Calculated properties

Formula, Space group, Case, Method, Remark, Result
Nb3Si5As, C2, -, PET-OMat-S (machine-learned potential), -, shear modulus (Hill average) 118.0 GPa; Young's modulus (Hill average) 286.2 GPa; Poisson's ratio (Hill average) 0.213; longitudinal speed of sound in a polycrystal 7.319 km/s; transverse speed of sound in a polycrystal 4.421 km/s; elastic Debye temperature 588.7 K
GaAlB2N4, Cm, -, PBEsol, -, hole mass (harmonic mean over directions) 0.826 m_e; shear modulus (Hill average) 162.5 GPa; Young's modulus (Hill average) 403.4 GPa; Poisson's ratio (Hill average) 0.241; Vickers hardness (empirical estimate) 24.54 GPa
CsRbSrS2O8, R3m, -, PBEsol, -, formation energy -2.12 eV per atom
CsRb2TeF, P4/mmm, -, PBEsol, -, formation energy -1.69 eV per atom
CsIrO2, R-3m, -, PBEsol, -, lowest optical phonon at the zone centre (negative if imaginary) 72.50 cm⁻¹; mean electronic relative permittivity 7.673; long-wavelength refractive index (mean over directions) 2.770; birefringence (extraordinary less ordinary index) -0.501
Mg2Lu3In, P-3m1, -, MACE-MPA-0 (machine-learned potential), -, shear modulus (Hill average) 25.68 GPa; Young's modulus (Hill average) 66.22 GPa; elastic constant C11 99.37 GPa; elastic constant C12 33.24 GPa; elastic constant C13 23.69 GPa; elastic constant C33 111.0 GPa
KNa2CdH5, Immm, -, AM05, -, formation energy -0.04 eV per atom
F, Cmce, at 2 GPa, HSE06+D3, -, volume 13.1 Å³ per atom
NiCo3Si4, R3, -, r2SCAN+rVV10, -, density of states within about 0.2 eV of the Fermi level 0.381 states/eV per atom
CaZn3O4, P-43m, -, r2SCAN, -, volume 13.0 Å³ per atom
silver carbonate, P21/m, "ε_biax = +1.5% in the (010) plane, all other strains zero", HSE06, without LO-TO splitting, highest zone-center phonon 1551 cm⁻¹
LiSr2CuAs2, P-6m2, -, PBEsol, doubtful, electron effective mass 0.07 electron masses
ZrGeO4, Cmmm, -1.5% uniaxial strain along [100], rigid-ion Morse (force field), -, "energy relative to the unstrained cell 2.859 meV/atom; uniaxial stress, positive in tension -5.547 GPa"
Y2AgC, R-3m, -, PBEsol, -, "resistivity times mean free path, ρλ (mean over directions) 12.94 10⁻¹⁶ Ω m²; resistivity times mean free path, ρλ (in the basal plane) 10.77 10⁻¹⁶ Ω m²; resistivity times mean free path, ρλ (along c) 21.73 10⁻¹⁶ Ω m²; Poisson's ratio (Hill average) 0.305; longitudinal speed of sound in a polycrystal 4.560 km/s; transverse speed of sound in a polycrystal 2.414 km/s"
CaAuAgIn, F-43m, -, PBEsol, without LO-TO splitting, highest zone-center phonon 205 cm⁻¹
RbCsHgTe, F-43m, -, AM05, -, lowest optical phonon at the zone centre (negative if imaginary) 40.14 cm⁻¹